Relaxed structures from a DFT study of Sb on As's site at the Ga core of the 30° Shockley partial in GaAs (F-43m)

They can include metastable forms and reference structures, such as a clean host or a free molecule. Learned potentials proposed many of the starting structures, and made any amorphous part.

The defect in the perfect supercell (As287Ga288Sb, charge -2), relaxed in r2SCAN:
576
Lattice="20.8284 -19.6372 0 20.8284 19.6372 0 0 0 16.0337" pbc="T T T"
As 20.832 -17.179 -0.001
Ga 23.144 -16.362 0.001
As 16.2 -13.906 0
As 23.143 -13.908 -0.001
Ga 18.514 -13.088 0.001
Ga 25.456 -13.091 0.001
As 11.571 -10.635 -0.001
As 18.514 -10.635 -0.001
As 25.455 -10.637 0
Ga 13.884 -9.817 0
Ga 20.828 -9.817 0.001
Ga 27.768 -9.819 0.001
As 13.885 -7.363 -0.001
As 20.828 -7.364 -0.001
As 27.769 -7.364 0
Ga 9.257 -6.544 0
Ga 16.198 -6.545 0
Ga 23.141 -6.544 0
Ga 30.084 -6.546 0.004
As 9.258 -4.09 -0.001
As 16.199 -4.091 -0.002
As 23.139 -4.091 -0.002
As 30.049 -4.088 0.02
As 37.066 -4.089 0.018
Ga 4.632 -3.271 0
Ga 11.571 -3.272 0
Ga 18.512 -3.273 0
Ga 25.451 -3.271 0
As 4.631 -0.817 -0.001
As 11.572 -0.818 -0.001
As 18.514 -0.819 -0.002
As 25.455 -0.817 -0.001
As 32.386 -0.783 0.02
As 39.35 -0.815 -0.001
Ga 0.005 0.004 0.001
Ga 6.944 0.001 0
Ga 13.885 0 0
Ga 20.827 0.001 0
Ga 27.768 0.004 0.003
Ga 34.715 0.003 0.004
As 6.944 2.454 -0.001
As 13.887 2.453 -0.001
As 20.828 2.455 -0.001
As 27.77 2.458 -0.001
As 34.714 2.458 -0.001
Ga 9.257 3.271 0.001
Ga 16.2 3.27 0
Ga 23.141 3.274 0
Ga 30.082 3.28 0
Ga 37.029 3.278 0.001
As 9.257 5.725 -0.001
As 16.202 5.723 -0.001
As 23.142 5.728 -0.002
Ga 11.571 6.542 0.001
Ga 18.514 6.545 0.001
Ga 25.455 6.548 0
Ga 32.398 6.549 0
As 11.572 8.994 -0.001
As 18.516 8.999 -0.001
As 25.457 9.002 -0.002
Ga 13.894 9.794 0.014
Ga 20.829 9.82 0
Ga 27.77 9.822 0
As 13.897 12.239 0.017
As 20.831 12.274 -0.001
As 27.772 12.276 -0.001
Ga 23.144 13.093 0.001
As 23.149 15.547 -0.001
Ga 18.542 16.367 0.014
Ga 32.333 -3.225 0.108
Ga 19.672 -16.362 2.005
As 19.671 -13.909 2.003
As 26.615 -13.909 2.003
Ga 15.042 -13.088 2.005
Ga 21.985 -13.09 2.005
As 15.042 -10.634 2.003
As 21.984 -10.637 2.004
As 28.928 -10.637 2.003
Ga 10.413 -9.816 2.004
Ga 17.356 -9.817 2.005
Ga 24.297 -9.818 2.005
As 10.415 -7.363 2.003
As 17.356 -7.363 2.003
As 24.297 -7.364 2.004
As 31.241 -7.366 2.006
Ga 12.728 -6.544 2.004
Ga 19.669 -6.545 2.004
Ga 26.609 -6.545 2.006
Ga 33.553 -6.547 2.005
As 5.789 -4.089 2.003
As 12.729 -4.091 2.003
As 19.669 -4.092 2.002
As 26.593 -4.091 2.011
As 33.556 -4.089 2.037
Ga 8.102 -3.271 2.004
Ga 15.042 -3.272 2.004
Ga 21.981 -3.272 2.004
Ga 28.899 -3.27 2.019
Ga 35.872 -3.267 2.005
As 1.162 -0.816 2.004
As 8.102 -0.818 2.003
As 15.043 -0.819 2.003
As 21.984 -0.818 2.003
As 28.923 -0.814 2.007
As 35.873 -0.815 2.006
Ga 3.474 0.003 2.005
Ga 10.415 0 2.005
Ga 17.356 -0.001 2.004
Ga 24.296 0.002 2.005
Ga 31.23 0.029 2.019
Ga 38.188 0.003 2.004
As 3.474 2.456 2.004
As 10.415 2.453 2.004
As 17.358 2.452 2.003
As 24.299 2.456 2.003
As 31.236 2.476 2.011
As 38.186 2.457 2.003
Ga 5.787 3.274 2.005
Ga 12.729 3.271 2.005
Ga 19.671 3.273 2.004
Ga 26.611 3.276 2.005
Ga 33.556 3.278 2.005
As 12.73 5.724 2.004
As 19.672 5.727 2.003
As 26.613 5.73 2.003
As 33.557 5.732 2.004
Ga 8.1 6.546 2.005
Ga 15.046 6.534 2.009
Ga 21.985 6.547 2.004
Ga 28.926 6.551 2.004
As 15.05 8.984 2.013
As 21.986 9.001 2.003
As 28.928 9.004 2.002
Ga 10.414 9.816 2.004
Ga 17.359 9.818 2.006
Ga 24.299 9.821 2.004
As 17.36 12.273 2.004
As 24.302 12.274 2.003
Ga 19.674 13.091 2.006
Ga 26.614 13.094 2.004
As 19.691 15.546 2.014
Ga 21.999 16.367 2.009
As 20.83 -17.182 4.007
Ga 23.143 -16.363 4.009
As 16.199 -13.909 4.007
As 23.143 -13.909 4.008
Ga 18.513 -13.09 4.009
Ga 25.457 -13.09 4.009
As 11.571 -10.634 4.007
As 18.513 -10.637 4.008
As 25.457 -10.636 4.007
Ga 13.884 -9.816 4.009
Ga 20.826 -9.818 4.009
Ga 27.77 -9.817 4.009
As 13.885 -7.363 4.007
As 20.826 -7.365 4.007
As 27.77 -7.363 4.008
Ga 9.257 -6.544 4.008
Ga 16.198 -6.545 4.009
Ga 23.139 -6.545 4.009
Ga 30.083 -6.542 4.01
As 9.26 -4.09 4.007
As 16.198 -4.092 4.007
As 23.132 -4.091 4.01
As 30.081 -4.088 4.009
As 37.032 -4.09 4.007
Ga 4.635 -3.27 4.01
Ga 11.572 -3.272 4.008
Ga 18.511 -3.273 4.008
Ga 25.441 -3.27 4.014
Ga 32.396 -3.269 4.026
As 4.632 -0.817 4.008
As 11.573 -0.819 4.007
As 18.514 -0.82 4.006
As 25.452 -0.816 4.009
As 32.396 -0.813 4.009
As 39.345 -0.817 4.008
Ga 0.002 0.002 4.009
Ga 6.944 0.002 4.009
Ga 13.886 -0.001 4.009
Ga 20.826 0.001 4.008
Ga 27.765 0.005 4.011
Ga 34.71 0.003 4.01
As 6.944 2.456 4.008
As 13.887 2.453 4.008
As 20.828 2.454 4.007
As 27.768 2.46 4.009
As 34.713 2.457 4.008
Ga 9.258 3.274 4.009
Ga 16.201 3.268 4.01
Ga 23.141 3.275 4.008
Ga 30.078 3.288 4.014
Ga 37.027 3.275 4.009
As 9.258 5.728 4.007
As 16.203 5.72 4.011
As 23.143 5.728 4.007
As 30.082 5.739 4.01
Ga 11.572 6.545 4.009
Ga 18.515 6.545 4.009
Ga 25.455 6.549 4.008
Ga 32.398 6.55 4.009
As 11.572 9 4.008
As 18.517 8.999 4.008
As 25.457 9.002 4.007
Ga 13.887 9.817 4.01
Ga 20.83 9.819 4.009
Ga 27.77 9.823 4.007
As 13.887 12.271 4.007
As 20.831 12.273 4.009
As 27.772 12.276 4.007
Ga 16.201 13.092 4.009
Ga 23.145 13.093 4.009
As 23.152 15.547 4.011
Ga 18.518 16.366 4.01
Ga 19.671 -16.363 6.013
As 19.671 -13.909 6.011
As 26.615 -13.909 6.012
Ga 15.041 -13.09 6.013
Ga 21.985 -13.091 6.013
As 15.042 -10.636 6.011
As 21.985 -10.637 6.011
As 28.929 -10.636 6.011
Ga 10.413 -9.815 6.013
Ga 17.355 -9.818 6.013
Ga 24.298 -9.818 6.013
As 10.415 -7.362 6.012
As 17.355 -7.364 6.011
As 24.297 -7.364 6.011
As 31.242 -7.363 6.012
Ga 12.728 -6.544 6.013
Ga 19.668 -6.546 6.013
Ga 26.61 -6.544 6.013
Ga 33.557 -6.547 6.013
As 5.792 -4.09 6.011
As 12.729 -4.091 6.011
As 19.664 -4.092 6.012
As 26.607 -4.089 6.011
As 33.56 -4.092 6.011
Ga 8.104 -3.271 6.013
Ga 15.042 -3.273 6.013
Ga 21.975 -3.272 6.013
Ga 28.921 -3.27 6.013
Ga 35.873 -3.271 6.013
As 1.16 -0.817 6.012
As 8.102 -0.817 6.011
As 15.043 -0.82 6.011
As 21.982 -0.818 6.012
As 28.925 -0.815 6.011
As 35.871 -0.817 6.011
Ga 3.473 0.002 6.013
Ga 10.415 0.001 6.013
Ga 17.357 -0.003 6.013
Ga 24.294 0.004 6.013
Ga 31.238 0.007 6.013
Ga 38.185 0.002 6.013
As 17.359 2.449 6.011
As 3.473 2.456 6.012
As 10.416 2.455 6.011
As 24.297 2.457 6.012
As 31.239 2.462 6.011
As 38.186 2.456 6.011
Ga 5.786 3.274 6.013
Ga 12.729 3.272 6.013
Ga 19.671 3.272 6.013
Ga 26.609 3.278 6.013
Ga 33.554 3.277 6.013
As 12.73 5.726 6.011
As 19.673 5.726 6.011
As 26.612 5.732 6.012
As 33.556 5.73 6.011
Ga 8.1 6.547 6.013
Ga 15.043 6.544 6.013
Ga 21.986 6.546 6.013
Ga 28.923 6.557 6.013
As 15.045 8.998 6.012
As 21.988 9 6.011
As 28.926 9.008 6.012
Ga 10.414 9.819 6.013
Ga 17.358 9.819 6.013
Ga 24.3 9.82 6.013
As 17.359 12.273 6.012
As 24.302 12.274 6.011
Ga 19.672 13.092 6.013
Ga 26.615 13.094 6.013
As 19.675 15.546 6.012
Ga 21.989 16.366 6.013
As 20.829 -17.182 8.016
Ga 23.143 -16.363 8.017
As 16.2 -13.909 8.016
As 23.143 -13.909 8.015
Ga 18.513 -13.09 8.017
Ga 25.457 -13.09 8.017
As 11.571 -10.634 8.016
As 18.513 -10.637 8.015
As 25.457 -10.636 8.016
Ga 13.884 -9.816 8.017
Ga 20.827 -9.818 8.017
Ga 27.77 -9.817 8.017
As 13.885 -7.363 8.016
As 20.826 -7.365 8.015
As 27.77 -7.363 8.015
Ga 9.257 -6.544 8.017
Ga 16.198 -6.545 8.017
Ga 23.139 -6.545 8.017
Ga 30.082 -6.542 8.016
As 9.259 -4.09 8.016
As 16.198 -4.092 8.016
As 23.133 -4.091 8.013
As 30.081 -4.088 8.013
As 37.032 -4.09 8.016
Ga 4.635 -3.27 8.015
Ga 11.572 -3.272 8.017
Ga 18.51 -3.273 8.018
Ga 25.442 -3.27 8.011
Ga 32.396 -3.269 7.999
As 4.632 -0.817 8.015
As 11.572 -0.819 8.016
As 18.513 -0.82 8.016
As 25.452 -0.816 8.014
As 32.396 -0.813 8.013
As 39.345 -0.817 8.015
Ga 0.002 0.002 8.017
Ga 6.945 0.002 8.017
Ga 13.886 -0.001 8.017
Ga 20.826 0.001 8.017
Ga 27.765 0.005 8.015
Ga 34.711 0.003 8.016
As 6.945 2.456 8.015
As 13.887 2.453 8.015
As 20.828 2.455 8.016
As 27.768 2.459 8.014
As 34.713 2.457 8.015
Ga 9.258 3.274 8.017
Ga 16.201 3.268 8.015
Ga 23.14 3.275 8.018
Ga 30.078 3.287 8.011
Ga 37.027 3.275 8.017
As 9.258 5.728 8.016
As 16.204 5.72 8.012
As 23.142 5.729 8.016
As 30.082 5.738 8.013
Ga 11.572 6.545 8.017
Ga 18.515 6.545 8.017
Ga 25.455 6.549 8.018
Ga 32.398 6.55 8.017
As 11.572 9 8.015
As 18.517 8.999 8.015
As 25.457 9.002 8.016
Ga 13.887 9.817 8.016
Ga 20.83 9.819 8.016
Ga 27.769 9.823 8.018
As 13.887 12.271 8.016
As 20.832 12.272 8.014
As 27.772 12.276 8.016
Ga 16.201 13.092 8.017
Ga 23.145 13.093 8.017
As 23.153 15.547 8.012
Ga 18.518 16.366 8.016
Ga 19.672 -16.362 10.021
As 19.672 -13.909 10.02
As 26.615 -13.909 10.02
Ga 15.042 -13.088 10.021
Ga 21.985 -13.09 10.021
As 15.042 -10.635 10.02
As 21.985 -10.637 10.02
As 28.928 -10.637 10.02
Ga 10.413 -9.816 10.021
Ga 17.356 -9.817 10.021
Ga 24.297 -9.818 10.021
As 10.414 -7.363 10.02
As 17.356 -7.364 10.02
As 24.297 -7.364 10.02
As 31.241 -7.366 10.018
Ga 12.727 -6.544 10.021
Ga 19.669 -6.545 10.021
Ga 26.61 -6.545 10.02
Ga 33.553 -6.547 10.021
As 5.789 -4.089 10.02
As 12.729 -4.091 10.02
As 19.669 -4.092 10.02
As 26.594 -4.091 10.012
As 33.556 -4.089 9.986
Ga 8.102 -3.271 10.021
Ga 15.041 -3.273 10.022
Ga 21.981 -3.272 10.021
Ga 28.9 -3.27 10.007
Ga 35.873 -3.267 10.021
As 1.162 -0.816 10.018
As 8.102 -0.818 10.02
As 15.043 -0.819 10.02
As 21.984 -0.818 10.02
As 28.923 -0.814 10.016
As 35.873 -0.814 10.018
Ga 3.474 0.003 10.021
Ga 10.415 0 10.021
Ga 17.356 -0.001 10.022
Ga 24.296 0.002 10.021
Ga 31.231 0.028 10.006
Ga 38.189 0.003 10.022
As 3.474 2.456 10.019
As 10.415 2.453 10.019
As 17.358 2.452 10.02
As 24.299 2.456 10.02
As 31.236 2.476 10.012
As 38.187 2.457 10.02
Ga 5.787 3.274 10.021
Ga 12.729 3.271 10.021
Ga 19.67 3.273 10.022
Ga 26.611 3.276 10.021
Ga 33.556 3.278 10.02
As 12.73 5.724 10.019
As 19.672 5.727 10.02
As 26.613 5.73 10.02
As 33.557 5.732 10.02
Ga 8.1 6.546 10.021
Ga 15.046 6.534 10.016
Ga 21.985 6.547 10.022
Ga 28.926 6.551 10.022
As 15.051 8.984 10.009
As 21.986 9.001 10.02
As 28.927 9.004 10.02
Ga 10.414 9.816 10.022
Ga 17.359 9.817 10.02
Ga 24.299 9.821 10.022
As 17.36 12.273 10.019
As 24.302 12.274 10.02
Ga 19.675 13.091 10.02
Ga 26.614 13.095 10.022
As 19.692 15.546 10.009
Ga 22 16.367 10.016
Ga 32.335 -3.225 11.918
As 20.832 -17.179 12.024
Ga 23.145 -16.362 12.025
As 16.2 -13.906 12.024
As 23.144 -13.908 12.024
Ga 18.514 -13.089 12.025
Ga 25.457 -13.091 12.025
As 11.571 -10.635 12.024
As 18.514 -10.635 12.024
As 25.456 -10.637 12.024
Ga 13.884 -9.817 12.026
Ga 20.827 -9.817 12.025
Ga 27.769 -9.819 12.024
As 13.885 -7.363 12.024
As 20.827 -7.364 12.024
As 27.77 -7.364 12.023
Ga 9.257 -6.544 12.026
Ga 16.198 -6.545 12.026
Ga 23.14 -6.545 12.025
Ga 30.084 -6.546 12.022
As 9.258 -4.09 12.024
As 16.199 -4.091 12.024
As 23.138 -4.091 12.024
As 30.05 -4.088 12.003
As 37.067 -4.089 12.006
Ga 4.632 -3.271 12.025
Ga 11.571 -3.272 12.026
Ga 18.512 -3.273 12.026
Ga 25.451 -3.271 12.026
As 4.631 -0.817 12.024
As 11.572 -0.818 12.024
As 18.514 -0.819 12.024
As 25.454 -0.817 12.024
As 32.386 -0.784 12.003
As 39.35 -0.815 12.023
Ga 0.005 0.004 12.024
Ga 6.944 0.001 12.025
Ga 13.885 0 12.025
Ga 20.827 0.001 12.026
Ga 27.767 0.004 12.023
Ga 34.715 0.003 12.022
As 6.944 2.454 12.024
As 13.886 2.453 12.024
As 20.828 2.455 12.024
As 27.77 2.457 12.024
As 34.714 2.458 12.023
Ga 9.257 3.271 12.025
Ga 16.2 3.27 12.025
Ga 23.141 3.274 12.026
Ga 30.082 3.28 12.026
Ga 37.029 3.278 12.024
As 9.257 5.724 12.024
As 16.202 5.723 12.023
As 23.143 5.728 12.024
As 30.084 5.733 12.024
Ga 11.571 6.542 12.024
Ga 18.514 6.545 12.025
Ga 25.456 6.548 12.026
Ga 32.398 6.549 12.026
As 11.572 8.994 12.024
As 18.515 8.999 12.024
As 25.457 9.002 12.024
Ga 13.894 9.793 12.011
Ga 20.828 9.82 12.026
Ga 27.77 9.822 12.026
As 13.898 12.239 12.006
As 20.831 12.274 12.024
As 27.772 12.275 12.024
Ga 16.204 13.09 12.028
Ga 23.144 13.094 12.025
As 23.148 15.547 12.023
Ga 18.543 16.367 12.011
Ga 19.68 -16.352 14.029
As 19.676 -13.901 14.028
As 26.61 -13.915 14.029
Ga 15.042 -13.089 14.03
Ga 21.988 -13.086 14.03
As 28.916 -10.651 14.029
As 15.042 -10.635 14.028
As 21.987 -10.633 14.028
Ga 10.413 -9.816 14.03
Ga 17.356 -9.817 14.03
Ga 24.299 -9.816 14.03
As 10.414 -7.363 14.028
As 17.356 -7.364 14.028
As 24.299 -7.362 14.028
As 31.221 -7.397 14.029
Ga 33.556 -6.678 14.03
Ga 12.728 -6.544 14.03
Ga 19.669 -6.545 14.03
Ga 26.612 -6.544 14.03
As 5.789 -4.089 14.028
As 12.729 -4.091 14.028
As 19.669 -4.092 14.028
As 26.61 -4.089 14.028
Sb 33.558 -4.089 14.029
Ga 8.101 -3.271 14.03
Ga 15.042 -3.272 14.03
Ga 21.981 -3.272 14.03
Ga 28.923 -3.266 14.03
Ga 36 -3.226 14.029
As 1.16 -0.817 14.028
As 8.101 -0.818 14.028
As 15.043 -0.819 14.028
As 21.985 -0.818 14.028
As 28.924 -0.814 14.028
As 35.897 -0.785 14.028
Ga 3.473 0.001 14.03
Ga 10.415 0 14.03
Ga 17.356 -0.001 14.03
Ga 24.297 0.002 14.03
Ga 31.236 0.004 14.03
Ga 38.205 0.027 14.029
As 3.472 2.454 14.028
As 10.415 2.454 14.028
As 17.358 2.452 14.028
As 24.299 2.456 14.028
As 31.241 2.459 14.028
As 38.197 2.474 14.028
Ga 5.784 3.27 14.03
Ga 12.729 3.272 14.03
Ga 19.67 3.273 14.03
Ga 26.612 3.276 14.03
Ga 33.556 3.276 14.03
As 12.729 5.725 14.028
As 19.672 5.727 14.028
As 26.614 5.73 14.028
As 33.556 5.729 14.028
Ga 8.094 6.535 14.03
Ga 15.044 6.541 14.03
Ga 21.985 6.547 14.03
Ga 28.926 6.551 14.03
As 15.045 8.993 14.028
As 21.986 9.001 14.028
As 28.928 9.004 14.028
Ga 10.398 9.795 14.03
Ga 17.357 9.816 14.03
Ga 24.299 9.821 14.03
As 17.362 12.271 14.028
As 24.301 12.275 14.028
Ga 19.675 13.094 14.03
Ga 26.614 13.094 14.03
As 19.68 15.548 14.028
Ga 21.992 16.366 14.03
As 30.084 5.733 16.032
Ga 16.204 13.09 16.032
